First-principles data

crystal	symmetry	case	theory	remark	result
GeSi7C2	R3m	-	GFN1-xTB (tight binding)	-	computed band gap 0.0 eV
SnPbSeTe	P6_3mc	-	r2SCAN+rVV10	without LO-TO splitting	highest zone-center phonon 192 cm⁻¹
Mn6SSe2Te3	Pm	on the lattice of Mg6SSe2Te3	r²SCAN	-	computed band gap 0.7 eV
intermetallic TaVSn	Imma	-	r²SCAN	-	volume 17 Å³ per atom